Calculated properties

Calculations on ordered InP0.5Sb0.5 (P3m1) ((11-20) in-plane biaxial strain of +1%, no out-of-plane cell relaxation) with PBEsol (remark: doubtful: the k-mesh, or the interpolation on it, may be too coarse) yield a density of states N(E) averaged over approximately E_F ± 0.2 eV of 0.064 states/eV per atom. With revPBE, we obtain for L12 PtNi3 (Pm-3m) a density of states N(E) averaged over approximately E_F ± 0.2 eV of 1.638 states/eV per atom, a spin polarization around the Fermi energy of -73.66 % and a largest single-site spin moment (m_max) of 0.771 μ_B. Calculations on Au2In3Bi (R3m) with PW91 yield a density of states N(E) averaged over approximately E_F ± 0.2 eV of 0.390 states/eV per atom. Calculations on PbCdSe2 (P4/mmm) with WC yield a density of states N(E) averaged over approximately E_F ± 0.2 eV of 0.165 states/eV per atom and a mean magnitude of the group velocity on the Fermi surface of 6.618 10⁵ m/s. With AM05, we obtain for fluorite-type CoSi2 (Fm-3m) (-0.75% biaxial strain in the (111) plane) a density of states N(E) averaged over approximately E_F ± 0.2 eV of 0.333 states/eV per atom and a mean magnitude of the group velocity on the Fermi surface of 7.637 10⁵ m/s. With r2SCAN, we obtain for rock-salt ZrC (Fm-3m) a density of states N(E) averaged over approximately E_F ± 0.2 eV of 0.131 states/eV per atom. With PBEsol, we obtain for TaNbIr2 (P4/mmm) (+0.8% biaxial strain in the (001) plane) a density of states N(E) averaged over approximately E_F ± 0.2 eV of 0.780 states/eV per atom, an E_strained − E_unstrained of 2.619 meV atom⁻¹ and a mean biaxial stress (tension positive) of 3.667 GPa. With PBEsol, we obtain for IrAg2Ni (Pmm2) (under an applied pressure of 12 GPa) a density of states N(E) averaged over approximately E_F ± 0.2 eV of 0.905 states/eV per atom. Calculations on Si3CGe2 (P3m1) ((0001) in-plane biaxial strain of -4.5%, no out-of-plane cell relaxation) with r2SCAN yield a density of states N(E) averaged over approximately E_F ± 0.2 eV of 0.199 states/eV per atom. Calculations on a 2D sheet of MoReS4 with r2SCAN+SOC yield a density of states N(E) averaged over approximately E_F ± 0.2 eV of 0.555 states/eV per atom. With LDA, we obtain for InNi3 (Pmmm) a density of states N(E) averaged over approximately E_F ± 0.2 eV of 1.054 states/eV per atom, a mean magnitude of the group velocity on the Fermi surface of 2.310 10⁵ m/s and a largest single-site spin moment (m_max) of 0.001 μ_B. With LDA, we obtain for ordered In2S1.5Te1.5 (C2/m) a density of states N(E) averaged over approximately E_F ± 0.2 eV of 0.159 states/eV per atom.